Computed values

| Formula | Case | Method | Remark | Result |
|---|---|---|---|---|
| a free-standing (001) film of 6 cation layers cut from monoclinic (P21/c) Hf0.5Zr0.5O2 | Hf and Zr in alternate planes, 2×1 cell, bare, doped with 2 Sm for Hf and 1 O vacancy per 53 Å² cell, dopants in the middle layers | r2SCAN+rVV10 | not checked against measurements; includes a rearrangement of a face; its sign can depend on which middle layer the dopants took | change on doping in the vacuum-level step (face with the higher vacuum level before doping minus face with the lower vacuum level before doping) -0.58 eV |
| free-standing HfO₂ slab (parent phase: polar orthorhombic Pca21, orientation: (111), cation layers: 6) | polar axis c, with 1 × (OH⁻ added on the positive face and H⁺ added on the negative face), doped with 1 Ti for Hf per 45 Å² cell, dopants in the outermost cation layer at the polarization's negative face | r2SCAN on r2SCAN+rVV10 geometries | not checked against measurements; sensitive to the arrangement of H | change on doping in the vacuum-level step (polarization's positive face minus polarization's negative face) -0.11 eV |